Task: estimate the r2SCAN meta-GGA result for titanium-site platinum (Pt_{Ti}) in A15 Ti3Au (on 1 of 24 sublattice sites).
Answer: a 5.077 Å, average distance from the dopant site to its 14 nearest neighbors 2.945 Å and change in cell volume per atom -0.388 %

Task: estimate the DFT (PBEsol) result for a (110) film of Fe4CoAl (about 8 Å thick).
Answer: a 3.973 Å, unit cell dimension b 8.411 Å, avg. NN distance rNN 2.387 Å and thickness between the outermost atoms 6.555 Å

Task: estimate the r2SCAN meta-GGA result for V2O5 (Fdd2).
Answer: a 10.14 Å and unit cell dimension b 19.97 Å

Experiment gives WO3 (P4/nmm) a = 5.25, c = 3.915 Å (tetragonal, above 700 °C). Experiment gives WO3 (P21/c) a density of 7.16 g/cm³ (crystalline, approximate).
Q: What does r2SCAN meta-GGA give for alpha-WO3 (P4/nmm, No. 129)?
A: The a is 5.327 Å, the c is 3.950 Å, the density ρ is 6.869 g/cc and the mean nearest-neighbour (NN) distance of tungsten for a coordination number of 6 is 1.926 Å.

Q: What does DFT (PBEsol) give for Hf1 Mo2 N6 Nb3 (P3m1, No. 156)?
A: The a is 2.958 Å and the c is 16.43 Å.

Q: What does r2SCAN meta-GGA give for titanium-site hafnium (Hf_{Ti}) in Co1 Mo1 Ti2 (Fm-3m, No. 225) (on 1 of 16 sublattice sites)?
A: The a is 6.118 Å, the average distance from the dopant site to its 8 nearest neighbors is 2.689 Å and the change in cell volume per atom is 1.150 %.

Task: estimate the DFT (PBEsol) result for a (110) film of Zr4N (about 11 Å thick).
Answer: a 5.194 Å, unit cell dimension b 6.497 Å, avg. NN distance rNN 2.189 Å and thickness between the outermost atoms 9.625 Å

Q: What does r2SCAN+rVV10 give for tin-site tellurium (Te_{Sn}) in alpha-SnO (on 1 of 16 sublattice sites)?
A: The a is 3.852 Å, the c is 4.741 Å, the average distance from the dopant site to its 4 nearest neighbors is 2.176 Å and the change in cell volume per atom is 2.705 %.